Calculated properties

DFT (PBEsol) run on In3GaAs2Sb2 (space group Pmm2) finished: lowest ω_opt(Γ) (< 0 if imaginary) = 30.13 1/cm
PET-OMAD-S (machine-learned potential) run on Hg3Be2Se4Te (space group Imm2) finished: lowest ω_opt(Γ) (< 0 if imaginary) = 14.71 1/cm
DFT (PBEsol) run on Au6InSb (space group I4/mmm) finished: lowest ω_opt(Γ) (< 0 if imaginary) = 27.70 1/cm
rVV10 run on V5CrFe4 (space group P4/mmm) (remark: doubtful) finished: lowest ω_opt(Γ) (< 0 if imaginary) = 72.07 1/cm
PET-MAD-S 1.6 (machine-learned potential) run on HgPb3S3Se (space group Pmmm) finished: lowest ω_opt(Γ) (< 0 if imaginary) = -33.29 1/cm
SevenNet-l3i5 (machine-learned potential) run on AgNi (space group P4/mmm) finished: lowest ω_opt(Γ) (< 0 if imaginary) = 165.6 1/cm
DFT (PBEsol) run on Mn3In2Si (space group Cmmm) finished: lowest ω_opt(Γ) (< 0 if imaginary) = 80.19 1/cm
SG4 run on In5Ga2N7 (space group R3m) finished: lowest ω_opt(Γ) (< 0 if imaginary) = 39.67 1/cm
PET-MAD-S 1.6 (machine-learned potential) run on La4RhLi3 (space group Pmm2) (remark: doubtful: it relaxed to a cell whose proportions differ from the given one's by over 8%) finished: lowest ω_opt(Γ) (< 0 if imaginary) = 21.61 1/cm
DFT-LDA run on AgInSn (space group F-43m) finished: lowest ω_opt(Γ) (< 0 if imaginary) = 79.01 1/cm
hybrid DFT (HSE06) run on Co4ZnAl3 (space group P4/mmm) finished: lowest ω_opt(Γ) (< 0 if imaginary) = 129.2 1/cm
DFT (PBEsol) run on Cu2NiSn (space group P4/mmm) finished: lowest ω_opt(Γ) (< 0 if imaginary) = 123.4 1/cm
r2SCAN+D3(BJ) run on CH6F6N3As (space group R-3m) finished: lowest ω_opt(Γ) (< 0 if imaginary) = 48.22 1/cm
hybrid DFT (HSE06) run on CaCu2Ga (space group R-3m) finished: lowest ω_opt(Γ) (< 0 if imaginary) = 80.62 1/cm
SevenNet-l3i5 (machine-learned potential) run on Ba2TlO3F (space group P4/nmm) finished: lowest ω_opt(Γ) (< 0 if imaginary) = -42.96 1/cm
MACE-MPA-0+D3(BJ) (machine-learned potential) run on La2BiAlO6 (space group I4/m) finished: lowest ω_opt(Γ) (< 0 if imaginary) = -174.3 1/cm
rVV10 run on Ti4Ta4TeSe3 (space group I4mm) finished: lowest ω_opt(Γ) (< 0 if imaginary) = 63.20 1/cm
DFT (PBEsol) run on CuCoSnTe4 (space group Imma) finished: lowest ω_opt(Γ) (< 0 if imaginary) = 27.47 1/cm
PET-OMat-S (machine-learned potential) run on Y2Ge3Si2 (space group C2/m) finished: lowest ω_opt(Γ) (< 0 if imaginary) = 88.92 1/cm
PET-OMat-S (machine-learned potential) run on Fe2Co2Pd5Au3 (space group Cm) finished: lowest ω_opt(Γ) (< 0 if imaginary) = 30.06 1/cm
PET-OMat-S (machine-learned potential) run on ScHfZr6 (space group P-6m2) finished: lowest ω_opt(Γ) (< 0 if imaginary) = 81.60 1/cm
PET-OMat-S+D3(BJ) (machine-learned potential) run on zirconium silicon sulfide (space group P4/nmm) finished: lowest ω_opt(Γ) (< 0 if imaginary) = 140.1 1/cm
SevenNet-l3i5 (machine-learned potential) run on CaBi2ZrO6 (space group P-6m2) finished: lowest ω_opt(Γ) (< 0 if imaginary) = -163.7 1/cm
SevenNet-l3i5 (machine-learned potential) run on YIn2AlN4 (space group P4/mmm) finished: lowest ω_opt(Γ) (< 0 if imaginary) = -361.9 1/cm
r2SCAN+D3(BJ) run on carbon oxysulfide (space group R3m), pressurized to 0.5 GPa finished: lowest ω_opt(Γ) (< 0 if imaginary) = 117.2 1/cm
PET-OMat-S (machine-learned potential) run on RhNi3Al4 (space group P4/mmm) finished: lowest ω_opt(Γ) (< 0 if imaginary) = 126.2 1/cm
rVV10 run on C2Cl16Si6 (space group P-1) finished: lowest ω_opt(Γ) (< 0 if imaginary) = 28.68 1/cm
PET-OMAD-S (machine-learned potential) run on Ga4Al2As3P3 (space group P3m1) finished: lowest ω_opt(Γ) (< 0 if imaginary) = 40.48 1/cm
r2SCAN+D3(BJ) run on C18H10Cl2 (space group P-1), pressurized to 4 GPa finished: lowest ω_opt(Γ) (< 0 if imaginary) = 32.66 1/cm
PET-OMat-S (machine-learned potential) run on BaNiCu2 (space group R-3m) finished: lowest ω_opt(Γ) (< 0 if imaginary) = 48.12 1/cm
DFT (PBEsol) run on germanium(IV) selenide (space group I-42d), in the unit cell of GeS2 finished: lowest ω_opt(Γ) (< 0 if imaginary) = 59.50 1/cm
DFT (PBEsol) run on Pd4Tl3 (space group R-3) finished: lowest ω_opt(Γ) (< 0 if imaginary) = 17.56 1/cm